Simulation summary

Within DFT (r2SCAN), Ga5AlP4As2 [P3m1] is found to have a wavenumber of the lowest-lying optical phonon at the Brillouin zone centre (negative if imaginary) of 44.97 cm^-1, a Tr(κ_L)/3 at 300 K of 27.57 W m-1 K-1, a 300 K lattice thermal conductivity (LTC) transverse to the c axis of 33.09 W m-1 K-1, a c-axis phonon thermal conductivity κ_ph at T = 300 K of 16.53 W m-1 K-1 and an isotropic average of the lattice thermal conductivity tensor at 300 K in the absence of isotopic disorder of 28.29 W m-1 K-1.